binary-encounter-Bethe (BEB) theory on G0W0 levels//ωB97X-D3(BJ) run on gaseous HfCp(NH2)3, name: triamido(cyclopentadienyl)hafnium (remark: not checked against measurements) finished: electron-impact ionisation rate coefficient for Maxwellian electrons at kT = 2 eV = 1.2e-15 m³/s, electron-impact ionisation rate coefficient for Maxwellian electrons at kT = 3 eV = 7.8e-15 m³/s, electron-impact ionisation rate coefficient for Maxwellian electrons at kT = 5 eV = 4.3e-14 m³/s, electron-impact ionisation rate coefficient for Maxwellian electrons at kT = 10 eV = 2e-13 m³/s
binary-encounter-Bethe (BEB) theory on Hartree-Fock orbitals with an ωB97M-V threshold run on gaseous MoEtCl4, name: tetrachloro(ethyl)molybdenum (remark: not checked against measurements) finished: electron-impact ionisation rate coefficient for Maxwellian electrons at kT = 2 eV = 3.4e-16 m³/s, electron-impact ionisation rate coefficient for Maxwellian electrons at kT = 3 eV = 3.3e-15 m³/s
binary-encounter-Bethe (BEB) theory on G0W0 levels//ωB97X-D3(BJ) run on gaseous GeMe(NH2)2, name: diamido(methyl)germanium (remark: not checked against measurements) finished: electron-impact ionisation rate coefficient for Maxwellian electrons at kT = 2 eV = 6.8e-16 m³/s, electron-impact ionisation rate coefficient for Maxwellian electrons at kT = 3 eV = 4.1e-15 m³/s, electron-impact ionisation rate coefficient for Maxwellian electrons at kT = 5 eV = 2.2e-14 m³/s, electron-impact ionisation rate coefficient for Maxwellian electrons at kT = 10 eV = 9.9e-14 m³/s
binary-encounter-Bethe (BEB) theory on G0W0 levels//ωB97X-D3(BJ) run on gaseous AlH2(OtBu), name: (tert-butoxo)dihydridoaluminium (remark: not checked against measurements) finished: electron-impact ionisation rate coefficient for Maxwellian electrons at kT = 2 eV = 2.9e-16 m³/s, electron-impact ionisation rate coefficient for Maxwellian electrons at kT = 3 eV = 2.8e-15 m³/s, electron-impact ionisation rate coefficient for Maxwellian electrons at kT = 5 eV = 2e-14 m³/s, electron-impact ionisation rate coefficient for Maxwellian electrons at kT = 10 eV = 1.1e-13 m³/s
binary-encounter-Bethe (BEB) theory on Hartree-Fock orbitals with an ωB97M-V threshold run on gaseous ScO(OH), name: hydroxooxoscandium (remark: not checked against measurements) finished: electron-impact ionisation rate coefficient for Maxwellian electrons at kT = 2 eV = 2.4e-16 m³/s, electron-impact ionisation rate coefficient for Maxwellian electrons at kT = 3 eV = 1.9e-15 m³/s
binary-encounter-Bethe (BEB) theory on G0W0 levels//ωB97X-D3(BJ) run on gaseous MnCp(CO)2(NH3), name: amminedicarbonyl(cyclopentadienyl)manganese (remark: not checked against measurements) finished: electron-impact ionisation rate coefficient for Maxwellian electrons at kT = 2 eV = 1.5e-15 m³/s, electron-impact ionisation rate coefficient for Maxwellian electrons at kT = 3 eV = 8.1e-15 m³/s, electron-impact ionisation rate coefficient for Maxwellian electrons at kT = 5 eV = 4.1e-14 m³/s, electron-impact ionisation rate coefficient for Maxwellian electrons at kT = 10 eV = 1.9e-13 m³/s
binary-encounter-Bethe (BEB) theory on G0W0 levels//ωB97X-D3(BJ) run on gaseous GaH3, name: gallium trihydride (remark: not checked against measurements) finished: electron-impact ionisation rate coefficient for Maxwellian electrons at kT = 2 eV = 1.1e-16 m³/s, electron-impact ionisation rate coefficient for Maxwellian electrons at kT = 3 eV = 1e-15 m³/s, electron-impact ionisation rate coefficient for Maxwellian electrons at kT = 5 eV = 6.8e-15 m³/s, electron-impact ionisation rate coefficient for Maxwellian electrons at kT = 10 eV = 3.4e-14 m³/s
binary-encounter-Bethe (BEB) theory on G0W0 levels//ωB97X-D3(BJ) run on gaseous InMe(OEt), name: ethoxo(methyl)indium (remark: not checked against measurements) finished: electron-impact ionisation rate coefficient for Maxwellian electrons at kT = 2 eV = 6.5e-16 m³/s, electron-impact ionisation rate coefficient for Maxwellian electrons at kT = 3 eV = 4.2e-15 m³/s, electron-impact ionisation rate coefficient for Maxwellian electrons at kT = 5 eV = 2.4e-14 m³/s, electron-impact ionisation rate coefficient for Maxwellian electrons at kT = 10 eV = 1.1e-13 m³/s
binary-encounter-Bethe (BEB) theory on G0W0 levels//ωB97X-D3(BJ) run on gaseous BMe(NH2), name: amido(methyl)boron (remark: not checked against measurements) finished: electron-impact ionisation rate coefficient for Maxwellian electrons at kT = 2 eV = 4.2e-16 m³/s, electron-impact ionisation rate coefficient for Maxwellian electrons at kT = 3 eV = 2.4e-15 m³/s, electron-impact ionisation rate coefficient for Maxwellian electrons at kT = 5 eV = 1.3e-14 m³/s, electron-impact ionisation rate coefficient for Maxwellian electrons at kT = 10 eV = 6.1e-14 m³/s
binary-encounter-Bethe (BEB) theory on G0W0 levels//ωB97X-D3(BJ) run on gaseous TaCl5(OH2), name: aquapentachlorotantalum (remark: not checked against measurements) finished: electron-impact ionisation rate coefficient for Maxwellian electrons at kT = 2 eV = 4.5e-16 m³/s, electron-impact ionisation rate coefficient for Maxwellian electrons at kT = 3 eV = 4.4e-15 m³/s, electron-impact ionisation rate coefficient for Maxwellian electrons at kT = 5 eV = 3.2e-14 m³/s, electron-impact ionisation rate coefficient for Maxwellian electrons at kT = 10 eV = 1.7e-13 m³/s
binary-encounter-Bethe (BEB) theory on G0W0 levels//ωB97X-D3(BJ) run on gaseous Mo(CO)2(PMe3), name: dicarbonyl(trimethylphosphine)molybdenum (remark: not checked against measurements) finished: electron-impact ionisation rate coefficient for Maxwellian electrons at kT = 2 eV = 2.5e-15 m³/s, electron-impact ionisation rate coefficient for Maxwellian electrons at kT = 3 eV = 1.2e-14 m³/s, electron-impact ionisation rate coefficient for Maxwellian electrons at kT = 5 eV = 5.5e-14 m³/s, electron-impact ionisation rate coefficient for Maxwellian electrons at kT = 10 eV = 2.3e-13 m³/s
binary-encounter-Bethe (BEB) theory on G0W0 levels//ωB97X-D3(BJ) run on gaseous Rh(MeCp)(CO)2, name: dicarbonyl(methylcyclopentadienyl)rhodium (remark: not checked against measurements) finished: electron-impact ionisation rate coefficient for Maxwellian electrons at kT = 2 eV = 1.2e-15 m³/s, electron-impact ionisation rate coefficient for Maxwellian electrons at kT = 3 eV = 7.3e-15 m³/s, electron-impact ionisation rate coefficient for Maxwellian electrons at kT = 5 eV = 4e-14 m³/s, electron-impact ionisation rate coefficient for Maxwellian electrons at kT = 10 eV = 1.9e-13 m³/s
binary-encounter-Bethe (BEB) theory on G0W0 levels//ωB97X-D3(BJ) run on gaseous Pd(NH2)(acac), name: (acetylacetonato)(amido)palladium (remark: not checked against measurements) finished: electron-impact ionisation rate coefficient for Maxwellian electrons at kT = 2 eV = 8.9e-16 m³/s, electron-impact ionisation rate coefficient for Maxwellian electrons at kT = 3 eV = 6.2e-15 m³/s, electron-impact ionisation rate coefficient for Maxwellian electrons at kT = 5 eV = 3.6e-14 m³/s, electron-impact ionisation rate coefficient for Maxwellian electrons at kT = 10 eV = 1.8e-13 m³/s
binary-encounter-Bethe (BEB) theory on G0W0 levels//ωB97X-D3(BJ) run on gaseous YCl3, name: yttrium trichloride (remark: not checked against measurements) finished: electron-impact ionisation rate coefficient for Maxwellian electrons at kT = 2 eV = 2.9e-16 m³/s, electron-impact ionisation rate coefficient for Maxwellian electrons at kT = 3 eV = 2.9e-15 m³/s, electron-impact ionisation rate coefficient for Maxwellian electrons at kT = 5 eV = 2.1e-14 m³/s, electron-impact ionisation rate coefficient for Maxwellian electrons at kT = 10 eV = 1.1e-13 m³/s
binary-encounter-Bethe (BEB) theory on G0W0 levels//ωB97X-D3(BJ) run on gaseous SnCl3(NHtBu), name: (tert-butylamido)trichlorotin (remark: not checked against measurements) finished: electron-impact ionisation rate coefficient for Maxwellian electrons at kT = 2 eV = 4.6e-16 m³/s, electron-impact ionisation rate coefficient for Maxwellian electrons at kT = 3 eV = 4.5e-15 m³/s, electron-impact ionisation rate coefficient for Maxwellian electrons at kT = 5 eV = 3.3e-14 m³/s, electron-impact ionisation rate coefficient for Maxwellian electrons at kT = 10 eV = 1.8e-13 m³/s
binary-encounter-Bethe (BEB) theory on G0W0 levels//ωB97X-D3(BJ) run on gaseous Ge(SH)3, name: tris(sulfanyl)germanium (remark: not checked against measurements) finished: electron-impact ionisation rate coefficient for Maxwellian electrons at kT = 2 eV = 7.9e-16 m³/s, electron-impact ionisation rate coefficient for Maxwellian electrons at kT = 3 eV = 5.6e-15 m³/s, electron-impact ionisation rate coefficient for Maxwellian electrons at kT = 5 eV = 3.2e-14 m³/s, electron-impact ionisation rate coefficient for Maxwellian electrons at kT = 10 eV = 1.4e-13 m³/s